Calculated properties

Compound  Symmetry  Case  Method  Average Si–O bond length (3 bonds) for the defect Si atom closer to its nearest O [Å]  Average Si–O bond length (3 bonds) for the defect Si atom farther from its nearest O [Å]
θ-Al2O3  C2/m  Si on Al's site next to Si on Al's site, charge -2, Cs symmetry  PBEsol at r2SCAN's lattice  1.671  1.759